Simulation summary

Within PBEsol on rescaled r²SCAN geometries, a free-standing 0.69 nm thick (111) film of Al (Fm-3m) (3 atomic layers, with 7.3 Cl atoms/nm² adsorbed in an ordered layer on the top face, 300 K, current along [1-21]) (remark: not checked against measurements; partly reconstructed from the ideal cut; the adsorbed atoms are so close that they probably repel and overlap) is found to have a ballistic conductance normalized to the clean-film value in the same crystallographic direction of 1.07. A freestanding (112) thin film (t = 1.09 nm) of tetragonal NbP (I4<sub>1</sub>md) (10-atomic-layer slab with inequivalent surfaces, ordered O overlayer adsorbed on the Nb-terminated top at a coverage of 3.4 atoms nm⁻², current in the [1-10] direction at 300 K) was studied in r2SCAN (remark: not checked against measurements; for the clean film: magnetic here, unlike the bulk, perhaps spuriously; for the clean film: functionals differ widely on its moments), where its ballistic conductance normalized to the clean-film value in the same crystallographic direction equals 0.807.